compound	symmetry	case	functional	surface formation energy [J m⁻²]
GeI2(21-30)	#176	-	r²SCAN+rVV10	0.16
LaNiPb3(111)	#65	no spin	r2SCAN meta-GGA	0.64